We ran HSE06 on r2SCAN geometries on an O atom (neighbours Ga at 1.83 Å (which has 4 O), Zn at 1.96 Å (5 O), In at 2.07 Å (6 O); 2.33 Å from the defect) at an O vacancy (charge +1; the missing O was bonded to 2 Ga and 1 Zn; nearest metals Ga at 1.5 Å, Ga at 1.6 Å, Zn at 3.0 Å, Zn at 3.1 Å and Zn at 3.5 Å) in amorphous In-Ga-Zn oxide (In:Ga:Zn = 1:3:6) (remark: not checked against measurements; a learned potential made the glass; this form is never the stable one in HSE06) and found that its A$_{iso}$(¹⁷O) is -48.8 MHz, its principal value of A(¹⁷O) with the smallest magnitude is -38.7 MHz, its principal value of A(¹⁷O) with the second-largest magnitude is -38.9 MHz and its ¹⁷O hyperfine tensor eigenvalue of greatest magnitude is -68.8 MHz.

When an O atom (neighbours Ga at 1.86 Å (which has 4 O), Ga at 1.89 Å (4 O), Ga at 2.20 Å (4 O); 1.62 Å from the defect) at an O vacancy (charge +1; the missing O was bonded to 3 Ga; nearest metals Ga at 1.6 Å, Ga at 1.9 Å, Ga at 2.1 Å, Zn at 3.2 Å and Ga at 3.2 Å) in amorphous Ga-Zn oxide (Ga:Zn = 2:1) is calculated with r2SCAN (remark: not checked against measurements; a learned potential made the glass; this form is never the stable one in HSE06), the A$_{iso}$(¹⁷O) is -113 MHz, the principal value of A(¹⁷O) with the smallest magnitude is -98.0 MHz, the principal value of A(¹⁷O) with the second-largest magnitude is -98.0 MHz and the ¹⁷O hyperfine tensor eigenvalue of greatest magnitude is -145 MHz.

We ran r2SCAN on an O atom (neighbours In at 2.13 Å (which has 5 O), In at 2.16 Å (6 O), In at 2.20 Å (4 O), In at 2.32 Å (5 O); 3.13 Å from the defect) at an O vacancy (charge +1; the missing O was bonded to 3 In and 1 Zn; nearest metals Zn at 1.9 Å, In at 2.1 Å, In at 2.6 Å, In at 2.6 Å and In at 3.2 Å) in amorphous In-Ga-Zn oxide (In:Ga:Zn = 2:1:3) (remark: not checked against measurements; a learned potential made the glass; it may ionize in a larger cell; this form is never the stable one in HSE06) and found that its A$_{iso}$(¹⁷O) is -59.2 MHz, its principal value of A(¹⁷O) with the smallest magnitude is -49.6 MHz, its principal value of A(¹⁷O) with the second-largest magnitude is -49.7 MHz and its ¹⁷O hyperfine tensor eigenvalue of greatest magnitude is -78.3 MHz.

When an O atom (neighbours Ga at 1.89 Å (which has 4 O), Zn at 1.99 Å (4 O), Zn at 2.02 Å (4 O), In at 2.34 Å (5 O); 2.91 Å from the defect) at an O vacancy (charge +1; the missing O was bonded to 1 In, 1 Ga and 1 Zn; nearest metals In at 1.9 Å, Zn at 2.2 Å, Ga at 2.8 Å, Zn at 3.1 Å and Zn at 3.3 Å) in amorphous multicomponent oxide with In, Ga and Zn cations in a mole ratio of 1:1:4 is calculated with LAK on r2SCAN geometries (remark: not checked against measurements; a learned potential made the glass; it may ionize in a larger cell; this form is never the stable one in HSE06), the A$_{iso}$(¹⁷O) is -109 MHz, the principal value of A(¹⁷O) with the smallest magnitude is -103 MHz, the principal value of A(¹⁷O) with the second-largest magnitude is -103 MHz and the ¹⁷O hyperfine tensor eigenvalue of greatest magnitude is -122 MHz.

When an O atom (neighbours Ga at 1.82 Å (which has 3 O), In at 2.14 Å (6 O), In at 2.17 Å (6 O); 2.98 Å from the defect) at an O vacancy (charge +1; the missing O was bonded to 1 In and 2 Ga; nearest metals Ga at 1.8 Å, Ga at 2.1 Å, In at 2.6 Å, Ga at 3.3 Å and Zn at 3.6 Å) in amorphous multicomponent oxide with In, Ga and Zn cations in a mole ratio of 3:2:1 is calculated with HSE06 on r2SCAN geometries (remark: not checked against measurements; a learned potential made the glass; it may ionize in a larger cell; this form is never the stable one in HSE06), the A$_{iso}$(¹⁷O) is -42.2 MHz, the principal value of A(¹⁷O) with the smallest magnitude is -34.5 MHz, the principal value of A(¹⁷O) with the second-largest magnitude is -34.8 MHz and the ¹⁷O hyperfine tensor eigenvalue of greatest magnitude is -57.4 MHz.

We ran r2SCAN on an O atom (neighbours In at 2.18 Å (which has 6 O), Zn at 2.18 Å (4 O), Zn at 2.20 Å (5 O), In at 2.31 Å (5 O), In at 2.34 Å (6 O); H at 2.30 Å; 2.3 Å from the defect) at interstitial H (charge 0; as H on metal; nearest metals Zn at 1.7 Å, Zn at 2.2 Å, Zn at 2.6 Å, In at 2.6 Å and Zn at 2.6 Å) in amorphous In-Zn mixed oxide with a molar In-to-Zn ratio of 1:5 (remark: a learned potential made the glass; this form is never the stable one in HSE06) and found that its A$_{iso}$(¹⁷O) is -48.9 MHz, its principal value of A(¹⁷O) with the smallest magnitude is -26.7 MHz, its principal value of A(¹⁷O) with the second-largest magnitude is -26.8 MHz and its ¹⁷O hyperfine tensor eigenvalue of greatest magnitude is -93.2 MHz.

We ran r2SCAN on an O atom (neighbours Ga at 1.82 Å (which has 4 O), In at 2.11 Å (5 O), In at 2.12 Å (4 O); 2.46 Å from the defect) at an O vacancy holding one H (charge 0; as H on metal; the missing O was bonded to 1 In, 1 Ga and 1 Zn; nearest metals Zn at 1.7 Å, In at 2.1 Å, Ga at 2.5 Å, Zn at 3.2 Å and Zn at 3.5 Å) in amorphous InGaZnO4 (cooled at 270 K/ps) (remark: not checked against measurements; a learned potential made the glass; this form is never the stable one in HSE06) and found that its A$_{iso}$(¹⁷O) is -38.7 MHz, its principal value of A(¹⁷O) with the smallest magnitude is -28.1 MHz, its principal value of A(¹⁷O) with the second-largest magnitude is -28.2 MHz and its ¹⁷O hyperfine tensor eigenvalue of greatest magnitude is -59.8 MHz.

When an O atom (neighbours Zn at 2.02 Å (which has 5 O), In at 2.13 Å (5 O), In at 2.17 Å (6 O), In at 2.18 Å (6 O); 2.68 Å from the defect) at interstitial H (charge 0; as H on metal; nearest metals In at 2.0 Å, In at 2.1 Å, Zn at 3.1 Å, In at 3.2 Å and In at 3.5 Å) in amorphous In-Zn mixed oxide with a molar In-to-Zn ratio of 5:1 is calculated with HSE06 on r2SCAN geometries (remark: a learned potential made the glass; the structure isn't a minimum in HSE06; this form is never the stable one in HSE06), the A$_{iso}$(¹⁷O) is -9.5 MHz, the principal value of A(¹⁷O) with the smallest magnitude is 0.2 MHz, the principal value of A(¹⁷O) with the second-largest magnitude is 0.3 MHz and the ¹⁷O hyperfine tensor eigenvalue of greatest magnitude is -29.0 MHz.